{"formula": "low-density a-InGaZnO4 (ρ = 4.75 g/cm³)", "case": "In atom (neighbours O at 2.09, 2.11, 2.14, 2.14 and 2.29 Å; nearest metal Ga at 3.08 Å; 3.02 Å from the defect) at an O vacancy (charge +1; the missing O was bonded to 1 Ga and 2 Zn; nearest metals Ga at 1.8 Å, Zn at 2.6 Å, Zn at 2.8 Å, In at 3.0 Å and Ga at 3.7 Å)", "xc": "HSE06 on r2SCAN geometries", "remark": "not checked against measurements; a learned potential made the glass; this method's Ga and In couplings were 30 to 70% too small in two measured radicals; the isotropic part lacks core polarization; this form is never the stable one in HSE06", "A_iso(¹¹⁵In) [MHz]": -16.5, "weakest principal hyperfine coupling to the indium-115 nucleus [MHz]": -13.3, "second-strongest principal hyperfine coupling to the indium-115 nucleus [MHz]": -17.4, "principal hyperfine parameter A_ii of ¹¹⁵In (largest in magnitude) [MHz]": -18.9}